First-principles data

1. YP in Fm-3m, on the lattice of YAs: MACE-MPA-0 (machine-learned potential) bulk modulus B 57 GPa
2. ZnO in P42/mnm: DFT-r2SCAN bulk modulus B 138 GPa; vs experimental value: ZnO (wurtzite, P63mc): bulk modulus = 139.4 GPa
3. CsCl-type AuMg: SevenNet-0 (machine-learned potential) bulk modulus B 82 GPa
4. TiAs in Fm-3m: MACE-MPA-0 (machine-learned potential) bulk modulus B 112 GPa
5. MgCd4O5 in R3m: MACE-MPA-0 (machine-learned potential) bulk modulus B 92 GPa
6. Al7CuRu8 in I4/mmm: PET-OMat-S (machine-learned potential) bulk modulus B 197 GPa
7. Al2PAs in P-4m2: DFT-PBE bulk modulus B 74 GPa
8. Sn3C2Ge in Imm2: MACE-MPA-0 (machine-learned potential) bulk modulus B 92 GPa
9. Ti2TaN3 in Cm: MACE-MPA-0 (machine-learned potential) bulk modulus B 316 GPa
10. Ga2PSb in P-4m2: DFT-PBE bulk modulus B 56 GPa
11. Hf3CN2 in P2_1/m: PET-OMAD-S (machine-learned potential) bulk modulus B 252 GPa
12. NbTiSiGe in Pmmm: PET-OMat-S (machine-learned potential) bulk modulus B 138 GPa